DFT results

Crystal; Case; Method; Remark; ΔE_uptake of the ligand [eV]
amorphous HfO2 with 6.7 F per nm²; reaction Hf* + F* + SiI4(g) → HfI* + SiFI3(g) at a top Hf atom (originally bonded to 5 F and 1 O), 1.19 nm² cell; rev-vdW-DF2//r2SCAN+rVV10; "not checked against measurements; one patch of a glass that a learned potential made; the surface is metastable, as it has a lower form"; -0.17
bare a-Al2O3 slab; reaction Al* + H(Me2amd)(g) → Al(Me2amd)* + H* (on O) (Me2amd = N,N'-dimethylacetamidinate) at a top Al atom (originally bonded to 3 O), 1.11 nm² slab cell; HSE06-D3(BJ)//r2SCAN+rVV10; "not checked against measurements; one patch of a glass that a learned potential made"; -2.73
amorphous AlF3; reaction AlBr* + F* + SiBr4(g) → AlBr2* + SiFBr3(g) at a top Al atom (originally bonded to 5 F), 1.39 nm² cell; RPBE//r2SCAN+rVV10; "not checked against measurements; one site of one small amorphous model"; 0.09